Simulation summary

The Zn_{Ga}-Zn_{Ga} complex in IGZO (InGaZnO4) (P2/m) (Ga and Zn ordered in rows, charge 0, spin 1, about C2h symmetry, nucleus: O with 1 Zn at 1.93 Å and 3 In at 2.17 to 2.20 Å, 2.92 Å from the atom with the most spin, mean of 2 alike) was studied in DD-PBE0 on HSE06 geometries, where its ¹⁷O A_iso equals -3.46 MHz, its ¹⁷O dipolar hyperfine coupling T (A∥ = a_iso + 2T) equals -3.45 MHz, its electric quadrupole interaction constant eQV_zz/h of O-17 equals -0.99 MHz and its site spin magnetisation (Voronoi-cell integration) equals 0.041 electrons.

Within r²SCAN ΔSCF on r²SCAN+rVV10 geometries, an I atom (in HHfI2S; bonded to Hf; one of 2 alike) of the adsorbed product of the step O-HfI3* + H2S → O-HfI2(SH)* + HI (earlier: HfI4 binds at O-H and loses I as HI) on silanol-terminated SiO2 (α-cristobalite, (101) face) with 4.9 single ≡Si–OH sites per nm² (coverage 0.61 per nm²) (remark: its lab check passed, but had no case like this; the product may have lower forms) is found to have an I 3d5/2 core ionization energy (relative to the vacuum level of the surface with no adsorbate, calibrated using one experimental peak) of 625.19 eV.